amorphous SiO<sub>2</sub> with 4.1 OH/nm², band of the Si-O stretch of OH bonded to Si (mixed with the motion of the slab's own bonds; symmetric Si-O stretch of OH bonded to Si; the lower in wavenumber of 2 such; one mode per cell) at the reacting site after the step O-H* + SiMe3Cl → O-SiMe3* + HCl, cell covering 1.5 square nanometres | DFT (PBEsol) (remark: one small patch, and a learned potential made the glass; the product may have lower forms) | average interatomic distance in the bonds that stretch 1.641 Å
otherwise pristine 2×1-reconstructed silicon (001) surface, band of the Ge-H stretch of GeH bonded to three Si (one mode per cell) at the reacting site before the step Cl* + H* → HCl(g) (at neighbouring atoms of two dimers in one row (Ge-Cl and Ge-H)), cell covering 2.4 square nanometres | DFT (PBEsol) | average interatomic distance in the bonds that stretch 1.540 Å